Simulation summary

Calculations on tetragonal HgPdSc4 in P4/mmm with r2SCAN meta-GGA (remark: without LO-TO splitting) yield a highest phonon wavenumber at q = 0 (without LO–TO splitting) of 228 cm⁻¹.

With SevenNet-0 (machine-learned potential), we obtain for cubic AlCu2Ti in F-43m (on the lattice of TiCu2Ga) (remark: without LO-TO splitting) a highest phonon wavenumber at q = 0 (without LO–TO splitting) of 279 cm⁻¹.